Computed values

At the ωB97M-V//PBE0-D3(BJ) level, the gas-phase reaction Cu(hfac)(NCMe) → Cu(hfac) + MeCN (NCMe: acetonitrile, hfac: hexafluoroacetylacetonato) (remark: this method missed its lab check) shows a reaction Gibbs free energy at 500 K and 1 bar of 57 kJ/mol and a reaction Gibbs free energy at 700 K and 1 bar of 28 kJ/mol.
According to RPBE//r2SCAN+rVV10, the etch reaction LaCl3(s) + 2 THF(g) → LaCl3(THF)2(g) of bulk LaCl3 (P63/m) (remark: only r2SCAN+rVV10 has a lab check's verdict) has a total reaction energy per atom removed of 0.08 eV.